Calculated properties

ordered Mg0.6Hg0.4Se(100) surface [I-4m2], 4.3 Å thick by HSE06 → electron affinity χ 3.7 eV
U4O8BrCl3, sheet by HSE06 (remark: doubtful) → electron affinity χ 5.1 eV
Lu2ZrO5 [Cmcm], (010) surface, 10.9 Å film by PBEsol → electron affinity χ 3.3 eV
Cd2ZnSe3(010) surface [Imm2], 12.6 Å thick by HSE12 → electron affinity χ 3.9 eV
YAlCO [R-3m], (11-20) surface, 3.4 Å film by PBEsol → electron affinity χ 2.3 eV
CuAsSe(100) surface [Pnma], 5.8 Å thick by HSE06 (remark: doubtful) → electron affinity χ 4.5 eV
GaAlSe3 [Cmc21], nanosheet, 1 monolayer by r2SCAN+D4 → electron affinity χ 3.9 eV
Ag4SiO4 [P42/n], (001) surface, 7.0 Å film by r2SCAN → electron affinity χ 5.8 eV
AgBO2 [I-42d], (110) surface, 11.5 Å film by PBEsol → electron affinity χ 4.5 eV
SrScAgSSe2(110) surface [Cmcm], 3.8 Å thick by r2SCAN → electron affinity χ 3.6 eV
Ag2CdSiS4(100) surface [I-42m], 13.8 Å thick by SCAN+rVV10 → electron affinity χ 5.3 eV
NaHF2(001) surface [Pnnm], 5.2 Å thick by BLYP → electron affinity χ 1.4 eV